First-principles data

Within r²SCAN, SnSiGe4N8 in Pm is found to have an ε_∞ (isotropic average) of 4.876 and a long-wavelength index of refraction (isotropic average) of 2.208.
Hg3MgO4 in P-43m was studied in HSE06 (remark: doubtful: the cell is unstable against strain in DFT), where its C11 equals 116.1 GPa, its C12 equals 98.15 GPa and its C44 equals -2.04 GPa.
BiBaBO4 in C2/m was studied in HSE06+BSE, where its binding energy E_bind of the lowest momentum-direct exciton equals 0.718 eV, its excitation energy of the lowest-lying bright excitonic state equals 3.752 eV and its refractive index at 589 nm including excitonic effects equals 2.173.
Within HSE06, Nb2PdSi2 in Immm is found to have a Debye temperature Θ_D from the average sound velocity of 514.5 K.